Calculated properties

When a C atom (in C2H5Zn; bonded to 3 H and C) of reacted ZnEt2 (split into C2H5Zn (on N and Si) and C2H5 (on Si)) on bare β-Si3N4(0001) (coverage 0.67 per nm²) is calculated with r2SCAN on r2SCAN+rVV10 geometries (remark: the surface is metastable, as it has a lower form; other products may be lower), the ground-state Bader charge of C is 0.01 e, the Bader charge on core-ionised C, counting the hole's positive charge is -1.09 e and the ΔN_Bader of the adsorbate (core-hole state minus ground state, overestimates charge transfer) is 0.22.
We ran ωB97X-D3(BJ) on gaseous RuCl2⁺ (quartet, cation of: ruthenium dichloride) and found that its zero-point vibrational energy is 0.067 eV.
When the gas-phase reaction CH2CHCHCHCCH → CH2CHCHCCCH + H is calculated with a collision-limit estimate on CCSD(T)//PBE0-D3(BJ) with Lindemann falloff (remark: not checked against measurements), the log k upper limit (base 10, k in s⁻¹) at 300 °C and 100 Pa N2 is -21.8.
We ran r2SCAN+rVV10 on centrosymmetric orthorhombic (Pbcn) HfO2 with Zr dopants on 50% of the metal sites (stress-free, Hf16Zr16O64 SQS supercell, one configuration) (remark: not checked against measurements) and found that its energy above the polar orthorhombic phase (Pca2_1) is 89.0 meV per formula unit.
We ran RPBE on host Zn-O bond close to the interface of an amorphous Al2O3 film on amorphous InGaZn4O7 (0.1 Å into the amorphous InGaZn4O7 from interface 2, total charge 0, reaction: Zn-O + H2O → Zn-OH + H-O) (remark: one path at one site in one model; the bonds that change differ from those named; an end point may not be fully relaxed; the path dips below its end; not checked against measurements) and found that its ΔE_rxn is 0.60 eV.
When CHOH on the (0001) surface of ruthenium is calculated with r2SCAN+rVV10//rev-vdW-DF2 (remark: the same calculation in rev-vdW-DF2 missed its lab check; some starts fell apart, so it may be short-lived), the energy of formation from CH4(g), H2O(g) and H2(g) is 1.19 eV.
We ran r2SCAN on a Ga atom (bonded to 5 O; 2.71 Å from the defect) at an O vacancy (charge +2; the missing O was bonded to 1 In, 1 Ga and 1 Zn; nearest metals Ga at 2.3 Å, In at 2.5 Å, Zn at 2.7 Å, Ga at 2.7 Å and Ga at 3.2 Å) in amorphous InGaZnO4 (a-InGaZnO4) (remark: not checked against measurements; a learned potential made the glass; without the cell's charged background, about 0.2 eV higher per unit of positive charge; with the core hole its sign may differ) and found that its initial-state ΔBE(Ga 1s) vs. the Ga mean in the defect-free film is 0.27 eV and its defect-induced initial-state shift in the Ga 1s binding energy of the same atom is 0.16 eV.
When a Zn atom (neighbours O at 1.93, 1.96 and 2.01 Å; nearest metal Zn at 2.81 Å; 1.47 Å from the defect) with the most spin in its sphere at an O vacancy (charge +1; the missing O was bonded to 1 In and 3 Zn; nearest metals Zn at 1.5 Å, Zn at 2.1 Å, In at 2.5 Å, Zn at 3.5 Å and Ga at 3.6 Å) in amorphous indium gallium zinc oxide with an atomic ratio of In:Ga:Zn = 2:1:2 is calculated with HSE06 on r2SCAN geometries (remark: a learned potential made the glass; it may ionize in a larger cell; this form is never the stable one in HSE06), the s-channel spin population in the atom's projector augmented-wave sphere is 0.090 electrons, the on-site p spin magnetisation within the PAW radius is 0.069 electrons and the local d spin magnetization in the PAW sphere is -0.007 electrons.